Formula  Symmetry  Theory  Remark  Formation enthalpy [eV atom⁻¹]
Zn2Cd2Mg2TeSe5  Pm  r2SCAN-L  doubtful: it includes the strain energy of another functional's geometry  -0.87
ordered Hg0.25Mg0.75Te  P-43m  DFT (LDA)  doubtful: it includes the strain energy of another functional's geometry  -0.65
BaTiV2O8  P-3m1  DFT (PBEsol)  -  -2.83
SnCd4SiO8  F-43m  rSCAN  doubtful: it includes the strain energy of another functional's geometry  -1.66